Simulation summary

AgAlNa₄Sn₂ (C2/m), uniaxial strain ∥ [001]: +1% | PBEsol (remark: doubtful) | mean density of states in a window of roughly ±0.2 eV centred on EF: 0.156 states/eV per atom